Calculated properties

r²SCAN gives Hf on Ge's site in zinc-blende GeSi (space group F-43m) (ordered model, neutral, Hf relaxed off the site) a hafnium–silicon separation (3 closest Si atoms neighbouring Hf or its initial position) of 2.53 Å, a longitudinal force constant between Hf and each of the 3 nearest Si atoms neighboring it or its starting site of 10.2 eV/Å², a hafnium–silicon separation for the 4th closest Si in the combined coordination environment of Hf and its unrelaxed site of 2.78 Å and a longitudinal spring constant between hafnium and its 4th nearest silicon atom among the neighbors of its relaxed and initial positions of 4.4 eV/Å².